Calculated properties

compound; symmetry; theory; remark; product of bulk resistivity and electron mean free path, ρ₀λ, for constant mean free path [×10⁻¹⁶ Ω m²]
cubic Al2Y; No. 227; DFT-r2SCAN; not checked against measurements; 17.5